Ga at the Cu/β-Si3N4 coincidence phase boundary, (111) plane of Cu against (0001) plane of β-Si3N4, lowest-energy site, one solute atom per 0.50 nm², 9:1 surface unit cell match, twist angle 0°, Si3N4 strain -0.3% and -0.3% | DFT-r2SCAN (remark: an idealized interface, with no sites tried inside the Si3N4) | r_min(Ga–Cu) measured from the solute: 2.50 Å | Ga solute charge from Bader analysis: 0.27 e | atomic volume of the Ga solute (Voronoi): 13.3 Å³